Computed values

At the rMS-RPBEl level, monoclinic WP₂ (+3% (100) biaxial strain) shows a mean density of states in a window of roughly ±0.2 eV centred on EF of 0.271 states/eV per atom, an energy relative to the unstrained structure of 30.45 meV per atom and a mean in-plane stress (negative in compression) of 10.70 GPa.